Calculated properties

GW (G0W0 from PBE) gives 2H-Si0.5Ge0.5 a computed E_g of 0.9 eV. Experiment gives Si0.5Ge0.5 (alloy, amorphous) an optical gap of 1.45 eV (film, hydrogenated a-Si,Ge:H, about 50 at.% Ge, glow discharge, Tauc plot).
PBE+D3 predicts that ordered In0.5Al0.5Sb [P3m1] ([11-20], [0001] shear strain component = +3.6%) has a computed E_g of 0.4 eV.
DFT-LDA predicts that Ge4Si3C [Cm] has a computed E_g of 0.0 eV.
DFT (PBEsol) gives ordered Sc0.5In0.5N [P2/m] a computed E_g of 1.2 eV.
GW (G0W0 from PBE) gives ordered Ge0.5Si0.5O2 [Cmmm] (-1.2% [001] uniaxial strain) a computed E_g of 5.7 eV.
DFT (PBEsol) gives CuInLiS3 [Imm2] (pressure: 3 GPa) a computed E_g of 0.0 eV.
PBE0 predicts that zinc-blende SeZn [F-43m] has a computed E_g of 2.8 eV. Measurements on it find a band gap of 2.6 eV (cubic).
DFT (PBEsol) predicts that In2LaN3 [P-3m1] (ordered P3m1 structure with 33% unlike-atom pairs) has a computed E_g of 0.3 eV.
WC gives Rh3Si2 [P-3m1] ((0001) in-plane biaxial strain of -2%) a computed E_g of 0.0 eV.
HSE06@PBE predicts that HfO6SnSr2 [C2/m] (pressure: 12 GPa) has a computed E_g of 6.7 eV.
HSE06@PBE gives Ge3N4 [P31c] a computed E_g of 3.7 eV.
WC gives hcp Pd [P63/mmc] (at 6 GPa) a computed E_g of 0.0 eV. Experimentally, Pd (Fm-3m) at ambient pressure has a band gap of 0 eV (a metal, no gap).